Calculated properties

At the DFT-r2SCAN level, LiBiZr2O6 (C2/m) (remark: doubtful: it includes the strain energy of another functional's geometry) shows a formation energy from the elements of -2.7 eV/atom. At the DFT-PBEsol level, VFe2Hf (Fm-3m, No. 225) shows a formation energy from the elements of -0.2 eV/atom. According to DFT-PBE, GaAl2AsSb2 (Imm2) (remark: doubtful: it includes the strain energy of another functional's geometry) has a formation energy from the elements of -0.2 eV/atom. At the PET-MAD-S 1.6 (machine-learned potential) level, Y3InC (Pm-3m, No. 221) shows a formation energy from the elements of -0.7 eV/atom. According to optB88-vdW, 24R-SiC (R3m, No. 160) (remark: doubtful: it includes the strain energy of another functional's geometry) has a formation energy from the elements of -0.3 eV/atom. As measured, SiC (phase not stated) has a formation enthalpy of -65.3 kJ/mol (298 K, marked uncertain). According to DFT (LDA), Sr2TiZrO6 (P4/mmm) (remark: doubtful: it includes the strain energy of another functional's geometry) has a formation energy from the elements of -3.6 eV/atom. According to DFT-r2SCAN, Ba4ZrO6 (R-3c, No. 167) (remark: doubtful: it includes the strain energy of another functional's geometry) has a formation energy from the elements of -3.2 eV/atom. According to DFT-PBE, La2Fe2Zn3Pb (Cmcm) has a formation energy from the elements of -0.1 eV/atom.